Crystal  Space group  Case  Theory  Remark  B0 [GPa]
Ba₂O₆ScZr  Fm3̄m, no. 225  -  GGA-PBEsol  -  141
inverse Heusler CoFe₂Ge  -  -  GGA-PBEsol  -  226
Ca2Co2AgAuGe4  C222  -  PET-OMat-S (machine-learned potential)  not the ground state  75
ordered Mg₀.₆Hg₀.₄O  C2/m, no. 12  -  GGA-PBEsol  -  134
Hf₂InN  R3̄m, no. 166  -  MACE-MPA-0 (machine-learned potential)  -  140
HfMo₂Ti₂  R3̄m, no. 166  -  GGA-PBEsol  -  159
Mo₅Nb₃  C2, no. 5  -  GGA-PBEsol  -  243
Mg₄NiTl  I422, no. 97  -  PET-OMat-S (machine-learned potential)  -  53
BCNa  P6̄m2, no. 187  -  GGA-PBEsol  -  140
Al₃Co₄Ge  Pmmm, no. 47  -  GGA-PBEsol  -  194
HfIrLiSi  F4̄3m, no. 216  -  PET-MAD-S 1.6+D3(BJ) (machine-learned potential)  -  164
CdGaBiTe2Se2  C2  -  GGA-PBEsol  -  34
BaSrSbI  R3m  -  optB88-vdW  -  24
zirconium monophosphide (ZrP)  Fm3̄m, no. 225  -  PET-OMAD-S (machine-learned potential)  -  139
HfO₆Pb₂Ti  Imm2, no. 44  -  SevenNet-l3i5+D3(BJ) (machine-learned potential)  -  112
ZrNi2Si2  I4/mmm  at 7.5 GPa  PET-OMAD-S (machine-learned potential)  -  200
OSeY  Cmce, no. 64  -  GGA-PBEsol  -  104
Hf₂S₃Se₃Zr  P3m1, no. 156  -  rVV10  -  38
ordered Mg₀.₅Cd₀.₅Se  I4̄2d, no. 122  -  r²SCAN  -  51
CdSn4Te5  I4/mmm  -  PET-OMat-S (machine-learned potential)  -  40
Ca₃GaN  Pm3̄m, no. 221  -  SevenNet-l3i5 (machine-learned potential)  -  54
Li2Ga2STe3  C2  -  MACE-MPA-0 (machine-learned potential)  -  28
In3AlP3Sb  R3m  -  vdW-DF2  -  44
Cs₂S₈Zn₃Zr₂  P1̄, no. 2  -  GGA-PBEsol  -  28